First-principles data

At the DFT (r2SCAN) level, GaSc3(10-10) (P6_3/mmc) (10.7 Å slab) shows a nearest-neighbor distance averaged over all atoms of 2.981 angstrom, a film thickness t from the outermost nuclear positions of 8.840 angstrom and a minimum interatomic distance of 2.966 angstrom.
At the DFT (r2SCAN) level, Zr3WN6 (Cmc21) shows a ΔH_f of -1.46 eV atom⁻¹.
At the DFT (r2SCAN) level, NaCl-type SrS shows a lattice parameter a of 6.043 angstrom, a density ρ of 3.602 g cm⁻³, a nearest-neighbor distance averaged over all atoms of 3.022 angstrom and an average distance d_avg from S to the 6 nearest atoms of 3.022 angstrom. In experiments on it, a = 6.02 Å (298 K) and the density is 3.7 g/cm³ (NaCl type).
At the DFT-PBEsol level, CuPd2Hf (P4/mmm) shows a lowest optical phonon frequency at Γ (imaginary shown as negative) of 118.0 cm^-1.
At the r2SCAN+rVV10 level, YScRuAg (P4mm) (remark: doubtful: it includes the strain energy of another functional's geometry) shows a ΔH_f of -0.46 eV atom⁻¹.
According to hybrid DFT (HSE06), CdK2GeSe4(001) (I-42m) (16.9 Å slab) has a surface energy per unit area of 0.69 J m-2.
According to r2SCAN+rVV10, the Fe_Sn defect in perovskite SnCaO3 (substituted fraction x = 1/8) has a total magnetic moment per cell of 4 μ_B and a largest atomic spin magnetic moment of 3.316 μ_B.
At the PET-OMat-S (machine-learned potential) level, the Pd_Co defect in hexagonal CoMnGe (substituted fraction x = 1/12) shows a ΔE_sub of 0.10 eV.
At the DFT (r2SCAN) level, O substituting for N in Al2NP (Pmc21) (1 in 16) shows a ΔE_sub of -0.95 eV.
According to DFT (r2SCAN), Al2BaS4 (Cccm) has a Debye temperature (elastic) of 298.1 K.
At the DFT-PBEsol level, the Va_Te⁰ defect in Sc2TeSe (P-6m2) (simulation box of 36 atoms) shows an average DOS within approximately ±0.4 eV of the Fermi level of 0.782 states/eV per atom.
At the r2SCAN+SOC level, In2Ag2Au7 (C2/m) shows an average DOS within approximately ±0.4 eV of the Fermi level of 0.286 states/eV per atom.
According to HISS, Bi2In2Ca(0001) (P6_3/mmc) (9.2 Å slab) has a WF of 4.02 eV.
According to DFT-PBEsol, the (001) surface of Sn2Si5 (C2/m) (9.2 Å film, hydrogen-capped) has a γ (relative to bulk and molecular H2) of 0.387 J m-2.
According to DFT (r2SCAN), the Si_Ga defect in Al5GaAs2Sb4 (P3m1) (substituted fraction x = 1/4) has a computed width of the largest electronic gap close to E_F of 0.552 eV and a computed HOMO-LUMO gap of 0.000 eV.
According to WC, Ga5NiCoLa (Imm2) has an average DOS within approximately ±0.4 eV of the Fermi level of 0.426 states/eV per atom.